r2SCAN run on Co2MnGe0.5Sn0.5 in Fm-3m, random solid solution finished: average Co–Ge nearest-neighbor distance = 2.48 Å, average Co–Sn nearest-neighbor distance = 2.56 Å
r2SCAN+rVV10 run on As1.267Bi0.733Te3 in R-3m, random solid solution finished: average Bi–Te nearest-neighbor distance = 3.13 Å, average As–Te nearest-neighbor distance = 2.98 Å
r2SCAN run on Ga0.883Al0.117N in P6_3mc, random solid solution finished: average Al–N nearest-neighbor distance = 1.90 Å, average Ga–N nearest-neighbor distance = 1.95 Å
r2SCAN run on Y0.75Gd0.25AlO3 in Pnma, random solid solution finished: average Gd–O nearest-neighbor distance = 2.43 Å, average Y–O nearest-neighbor distance = 2.41 Å
r2SCAN+rVV10 run on CdSi0.875Ge0.125As2 in I-42d, random solid solution finished: average Ge–As nearest-neighbor distance = 2.43 Å, average Si–As nearest-neighbor distance = 2.36 Å
r2SCAN run on GdNb0.125Ta0.875O4 in C2/c, random solid solution finished: average Ta–O nearest-neighbor distance = 1.90 Å, average Nb–O nearest-neighbor distance = 1.89 Å
r2SCAN run on Nb2Al0.75In0.25C in P6_3/mmc, random solid solution finished: average Nb–Al nearest-neighbor distance = 2.91 Å, average Nb–In nearest-neighbor distance = 2.94 Å, mean separation between nearest-neighbor aluminum atoms = 3.10 Å, average Al–In nearest-neighbor distance = 3.14 Å, mean separation between nearest-neighbor indium atoms = 3.17 Å
r2SCAN+rVV10 run on AgGa0.5In0.5Se2 in I-42d, random solid solution finished: average In–Se nearest-neighbor distance = 2.59 Å, average Ga–Se nearest-neighbor distance = 2.42 Å
r2SCAN+rVV10 run on Pt0.143Sn0.857Se2 in P-3m1, random solid solution finished: average Sn–Se nearest-neighbor distance = 2.71 Å, average Pt–Se nearest-neighbor distance = 2.52 Å
r2SCAN+rVV10 run on HgS0.886Te0.114 in F-43m, random solid solution finished: average Hg–Te nearest-neighbor distance = 2.79 Å, average Hg–S nearest-neighbor distance = 2.56 Å
r2SCAN run on BAs0.246P0.754 in F-43m, random solid solution finished: average B–P nearest-neighbor distance = 1.97 Å, average B–As nearest-neighbor distance = 2.05 Å
r2SCAN run on Al0.509Ga0.491As in F-43m, random solid solution finished: average Ga–As nearest-neighbor distance = 2.46 Å, average Al–As nearest-neighbor distance = 2.46 Å
r2SCAN+rVV10 run on Zr0.519Hf0.481Se2 in P-3m1, random solid solution finished: average Hf–Se nearest-neighbor distance = 2.67 Å, average Zr–Se nearest-neighbor distance = 2.69 Å
r2SCAN run on Zr0.5Ta0.5Ir3 in Pm-3m, random solid solution finished: average Ta–Ir nearest-neighbor distance = 2.76 Å, average Zr–Ir nearest-neighbor distance = 2.80 Å
r2SCAN run on Co0.25Fe0.75Si in P2_13, random solid solution finished: mean separation between nearest-neighbor iron atoms = 2.71 Å, average Fe–Co nearest-neighbor distance = 2.72 Å, average Fe–Si nearest-neighbor distance = 2.38 Å, mean separation between nearest-neighbor cobalt atoms = 2.70 Å, average Co–Si nearest-neighbor distance = 2.37 Å
r2SCAN run on MoIr0.733Rh0.267 in Pmma, random alloy finished: average Mo–Ir nearest-neighbor distance = 2.74 Å, average Mo–Rh nearest-neighbor distance = 2.74 Å, mean separation between nearest-neighbor iridium atoms = 2.77 Å, average Ir–Rh nearest-neighbor distance = 2.76 Å, mean separation between nearest-neighbor rhodium atoms = 2.76 Å
r2SCAN run on CuGa0.75Al0.25S2 in I-42d, random solid solution finished: average Al–S nearest-neighbor distance = 2.27 Å, average Ga–S nearest-neighbor distance = 2.29 Å
r2SCAN run on Ru0.25Re0.75 in P63/mmc, random alloy finished: mean separation between nearest-neighbor ruthenium atoms = 2.71 Å, average Ru–Re nearest-neighbor distance = 2.73 Å, mean separation between nearest-neighbor rhenium atoms = 2.74 Å
r2SCAN run on ZnGe0.625Sn0.375P2 in I-42d, random solid solution finished: average Sn–P nearest-neighbor distance = 2.50 Å, average Ge–P nearest-neighbor distance = 2.35 Å
r2SCAN run on Ti0.125Hf0.875O2 in P2_1/c, random solid solution finished: average Hf–O nearest-neighbor distance = 2.14 Å, average Ti–O nearest-neighbor distance = 2.08 Å
r2SCAN run on Hf0.75Ti0.25 in P6_3/mmc, random solid solution finished: mean separation between nearest-neighbor titanium atoms = 3.05 Å, average Ti–Hf nearest-neighbor distance = 3.09 Å, mean separation between nearest-neighbor hafnium atoms = 3.12 Å
r2SCAN run on Ru0.375Ta2.625N5 in Cmcm, random solid solution finished: average Ta–N nearest-neighbor distance = 2.09 Å, average Ru–N nearest-neighbor distance = 2.07 Å
r2SCAN run on Al1.958Lu0.042O3 in R-3c, random alloy finished: average Al–O nearest-neighbor distance = 1.92 Å, average Lu–O nearest-neighbor distance = 2.14 Å
r2SCAN run on Cr0.25V0.75B2 in P6/mmm, random solid solution finished: average V–B nearest-neighbor distance = 2.30 Å, average Cr–B nearest-neighbor distance = 2.29 Å